crystal, symmetry, system, theory, remark, result
CeN(110) slab, "Fm-3m, cubic", film thickness 8.8 Å, PBEsol, -, DOS near E_F (about ±0.2 eV) 2.214 states/eV per atom
MgLa2Al(110) slab, "P4/mmm, tetragonal", film thickness 10.7 Å, HSE06, "doubtful: the cells may differ in a second way, such as a distortion that only some of them made, so their differences needn't come from the stated change", DOS near E_F (about ±0.2 eV) 0.930 states/eV per atom
Mn4FePtNi4(110) slab, "P4mm, tetragonal", film thickness 4.1 Å, PBEsol, -, DOS near E_F (about ±0.2 eV) 0.778 states/eV per atom; electron spin polarization in an energy window around E_F -27.79 %; highest spin moment of any atom 3.662 μB
CaPtGe, "Imm2, orthorhombic", -, SCAN+rVV10, -, DOS near E_F (about ±0.2 eV) 0.357 states/eV per atom
InSn(110) slab, "I41/amd, tetragonal", film thickness 3.4 Å, BEEF-vdW, doubtful, DOS near E_F (about ±0.2 eV) 0.663 states/eV per atom
Fe2PtNi(11-20) slab, "R-3m, rhombohedral", film thickness 3.9 Å, PBEsol, -, DOS near E_F (about ±0.2 eV) 1.137 states/eV per atom; electron spin polarization in an energy window around E_F -60.71 %; highest spin moment of any atom 2.964 μB
Cs2TaI6(111) slab, "Fm-3m, cubic", film thickness 13.1 Å, PBEsol, -, DOS near E_F (about ±0.2 eV) 0.986 states/eV per atom
Ca2LaAu2, "P4/mbm, tetragonal", -, HSE06, doubtful, DOS near E_F (about ±0.2 eV) 0.494 states/eV per atom
HfAgZn, "P-62m, hexagonal", -, HSE12s, -, DOS near E_F (about ±0.2 eV) 0.428 states/eV per atom
Ta2WMo2S10, "Cm, monoclinic", "two-dimensional (2D) nanosheet, 1-layer-thick film", HSE06+D3(BJ), -, DOS near E_F (about ±0.2 eV) 0.231 states/eV per atom
Y4BiTe3, "I4/mmm, tetragonal", -, HSE12s, -, DOS near E_F (about ±0.2 eV) 0.457 states/eV per atom
IrGe4(001) slab, "Ccce, orthorhombic", film thickness 11.4 Å, HSE06, -, DOS near E_F (about ±0.2 eV) 0.339 states/eV per atom
AuZnGe(110) slab, "F-43m, cubic", film thickness 6.4 Å, r2SCAN+SOC, -, DOS near E_F (about ±0.2 eV) 0.304 states/eV per atom
ZrPt6Zn5(010) slab, "Cmmm, orthorhombic", film thickness 12.0 Å, HSE06, -, DOS near E_F (about ±0.2 eV) 0.357 states/eV per atom
FeIr2Ni(100) slab, "I-4m2, tetragonal", film thickness 3.6 Å, PBEsol, -, DOS near E_F (about ±0.2 eV) 1.254 states/eV per atom; electron spin polarization in an energy window around E_F -16.32 %; highest spin moment of any atom 2.969 μB
YAg8(101) slab, "I4/mmm, tetragonal", film thickness 7.6 Å, PBEsol, doubtful, DOS near E_F (about ±0.2 eV) 0.500 states/eV per atom